DFT results

crystal; space group; case; method; remark; result
SrBe3O4; P-62c; Ga_{Be} center, Wyckoff position 4f (1/3, 2/3, 0.57); r2SCAN with HSE06 band edges; -; "ZPL for capture of a valence-band hole (initial charge state -1) 4.18 eV; Franck-Condon shift d_FC for capture of a hole by a center of charge -1 2.14 eV; mean phonon energy of the q → q + 1 hole-capture transition with q = -1 44 meV; lower-bound estimate of the Huang–Rhys parameter S for hole trapping in charge state -1 48.1; classical nonradiative hole-trapping barrier (defect charge -1 before capture) 0.49 eV; free-to-bound emission peak (radiative hole capture, initial q = -1) 2.05 eV"
AgAu2GeS4; I222; -; r2SCAN+rVV10; -; "stacking period per layer in the parent crystal 4.33 Å; closest interlayer contact distance 3.28 Å"
4H-carborundum; -; carbon-vacancy-assisted migration of carbon-site boron, +1 charge state; DFT-r2SCAN; this method missed its lab check; migration energy within the (0 0 1) plane 5.35 eV
Ca2Fe2Ge2C(20-1); C2/m; outermost layer Ge, subsurface Fe; DFT-r2SCAN; -; magnetization integrated within the sphere around each topmost Fe atom 1.61 Bohr magnetons
CuAlSeS; Cc; (11-1) surface, ending in Cu over S, from the bulk band edges; DFT-r2SCAN; -; ionization potential 5.27 eV
In2F3(110); C2/m; outermost layer F, subsurface In, from the bulk band edges; DFT-r2SCAN; -; electron affinity (EA) 3.68 eV
Y4PdAg2Ga; R-3m; (10-11) surface, ending in Pd over Y and, on the other side, ending in Y over Ag, Y and Ga; DFT-r2SCAN; -; "mean surface excess energy per unit area 1.27 J m-2; mean tensile surface stress averaged over in-plane directions 0.6 N/m"
MnB4; Immm; (110) surface, ending in 2 B over Mn; DFT-r2SCAN; -; surface energy per unit area 2.13 J m-2
sinoite (disilicon dinitride oxide); -; In_{Si} center; r2SCAN with HSE06 band edges; further charges may be stable; "N_unpaired (q = 0) 1; N_unpaired (q = -1) 0.00"
wurtzite aluminium nitride; P63mc; S_{N}–N_{i} center; DFT-HSE06; "S_N–N_i(+4) has rearranged away from the named sites; S_N–N_i(+4) may not be converged"; "metastable transition level (4+/3+) above E_v 1.61 eV; metastable transition level (4+/3+) below E_c 3.98 eV"
Ca3NiAg(100); P21/m; outermost layer Ag, subsurface Ca; DFT-r2SCAN; -; electron work function 3.01 eV
monoclinic HfO2; P21/c; Lu on Hf's site next to Nb on Hf's site; DFT-HSE06; -; "spin magnetic moment in the +1 charge state 1 Bohr magnetons; spin magnetic moment in the 0 charge state 0 Bohr magnetons; spin magnetic moment in the -1 charge state 1 Bohr magnetons; spin magnetic moment in the -2 charge state 2 Bohr magnetons"
baddeleyite (zirconium(IV) oxide); -; F_{O}–N_{O} center; DFT-r2SCAN; -; "minimum computed energy of the pair at 3.6 Å relative to the pair at its shortest separation (total charge 0) 0.10 eV; minimum computed energy of the pair at 4.04 Å relative to the pair at its shortest separation (total charge 0) 0.03 eV; minimum computed energy of the pair at 4.05 Å relative to the pair at its shortest separation (total charge 0) 0.11 eV; minimum computed energy of the pair at 4.2 Å relative to the pair at its shortest separation (total charge 0) 0.06 eV; minimum computed energy of the pair at 4.3 Å relative to the pair at its shortest separation (total charge 0) -0.03 eV; minimum computed energy of the pair at 4.64 Å relative to the pair at its shortest separation (total charge 0) 0.14 eV"
V3Br7Cl; P3m1; -; r2SCAN+U+rVV10; -; "exfoliation energy per unit area 13.9 meV Å⁻²; exfoliation energy E_exf 60 meV/atom; single-layer electronic density of states at the Fermi energy 0.59 per eV per atom; vacuum level shift ΔE_vac across the layer 0.09 eV"
Mn23C6(110); Fm-3m; outermost layer Mn9C2, subsurface 5 Mn and C; DFT-r2SCAN; -; electron work function 4.03 eV
Pr(SO4)Cl(010); P21/c; outermost layer O (out of SO2), subsurface Cl, SO (out of SO2), O, O, Pr, Pr, O, O and SO2, from the bulk band edges; DFT-r2SCAN; 4f levels left out; electron affinity (EA) 3.54 eV